Simulation summary

| compound | space group | system | theory | computed electronic band gap [eV] |
|---|---|---|---|---|
| tetragonal ZnGa2SiN4 | I-42m, #121 | - | HSE06 | 3.98 |
| hexagonal Hf4SeS | P-6m2, #187 | - | LDA | 0.00 |
| tetragonal CdZnGeS4 | I-4, #82 | - | mBEEF | 2.60 |
| triclinic InAu2Bi | P1, #1 | - | r2SCAN | 0.00 |
| tetragonal TaHfRu6 | P4/mmm, #123 | - | BEEF-vdW | 0.00 |
| orthorhombic K2InGaH4 | Amm2, #38 | - | rSCAN | 1.32 |
| monoclinic CdMg3ZnS2Te3 | Cm, #8 | -1.6% biaxial strain in the (001) plane | HISS | 2.47 |
| rhombohedral MgCd2ZnTe4 | R3m, #160 | - | PBEsol | 0.94 |